Calculated properties

formula  space group  experimental value  functional  shear modulus [GPa]  Young's modulus [GPa]  Poisson ratio  density [g/cm³]  hydrostatic bulk modulus [GPa]  universal anisotropy index
yttrium nickel sulfide Y₇Ni₂S₂  Imm2, no. 44  -  r2SCAN meta-GGA  33.8  85.7  0.27  5.10  59.7  0.30
strontium nickel ruthenium germanide SrNiRuGe₂  I4̄m2, no. 119  -  r2SCAN meta-GGA  54.7  134  0.23  7.03  74.3  1.1
zirconium tantalum telluride Zr₂TaTe₆  C2/m, no. 12  -  r2SCAN+rVV10  21.6  52.2  0.21  7.05  27.6  1.3
Zr-Pt-In compound Zr₃Pt₂In₃  P6̄2m, no. 189  -  r2SCAN meta-GGA  54.0  142  0.32  10.2  127  0.52
ZnGa₂SiAs₄  I4̄2m, no. 121  -  r2SCAN meta-GGA  48.1  119  0.23  5.00  74.6  0.45
Mg-Fe-Rh compound MgFe₂Rh₃  P4/mmm, no. 123  -  r2SCAN meta-GGA  98.0  248  0.27  8.86  176  0.10
SmCuSb2  P4/nmm  -  r2SCAN meta-GGA  31.9  83.8  0.31  8.08  73.7  0.67
Ca-La-Cu compound CaLaCu₂  P2₁/m, no. 11  -  r2SCAN meta-GGA  15.6  41.7  0.34  5.20  39.8  1.8
Ba₂ScGeO₆  Fm3̄m, no. 225  -  r2SCAN meta-GGA  81.2  207  0.28  6.16  154  0.01
Be₃Al₂Si₆O₁₈  P6/mcc, no. 192  shear modulus = 79.2 GPa (beryl, single crystal, 298 K), Poisson's ratio = 0.309 (beryl, single crystal, 298 K, sample of density 2.698 g/cm3, Hill average from single-crystal elastic constants, ultrasonic pulse), density = 2.64 g/cm³ (beryl, synthetic), bulk modulus = 181 GPa (beryl, 298 K, adiabatic, isotropic average)  r2SCAN meta-GGA  79.0  208  0.31  2.63  186  0.12
Sr4IrAu  P4/mmm  -  r2SCAN meta-GGA  13.9  36.8  0.32  6.05  34.9  3.4
Mg-Ag-Al compound Mg₁₆AgAl₁₂  Cm, no. 8  -  r2SCAN meta-GGA  27.3  70.2  0.29  2.41  54.8  0.40
Ba2CaS3  P-3m1  -  r2SCAN+rVV10  29.5  74.1  0.26  3.90  50.7  0.72
YCo5P2  Immm  -  r2SCAN meta-GGA  103  257  0.25  7.40  170  0.64
Hf-Ti-Ru compound Hf₅TiRu₄  P4/mmm, no. 123  -  r2SCAN meta-GGA  91.4  233  0.27  12.8  170  0.21
Hf-Pd-Ga-Bi compound Hf₂Pd₂GaBi  I4̄2d, no. 122  -  r2SCAN meta-GGA  54.5  143  0.31  11.3  127  0.28
scandium titanium antimonide ScTi₃Sb₂  I4mm, no. 107  -  r2SCAN meta-GGA  48.3  123  0.28  5.96  90.0  0.96
AgPdTe4  C2/m  -  r2SCAN+rVV10  21.7  56.9  0.31  7.80  48.7  1.5
Ba-La-Au compound Ba₃LaAu₄  P4/mmm, no. 123  -  r2SCAN meta-GGA  16.4  43.7  0.33  9.13  42.6  0.18
InSnS3  P-31m  -  r2SCAN+rVV10  10.9  29.3  0.35  4.46  24.7  53
CaNi₄GeP₂  P4/mmm, no. 123  -  r2SCAN meta-GGA  59.9  157  0.31  6.18  139  1.2
Sc-Mg-Ag compound Sc₄Mg₃Ag  P4/mmm, no. 123  -  r2SCAN meta-GGA  31.0  78.9  0.27  3.35  57.7  2.9
Ca-In-Al compound Ca₃InAl  Cmcm, no. 63  -  r2SCAN meta-GGA  18.3  45.6  0.25  2.89  29.8  2.6
manganese molybdenum fluoride MnMo₂F₁₂  P1̄, no. 2  -  r2SCAN+U+rVV10  13.1  32.4  0.24  3.92  20.3  0.89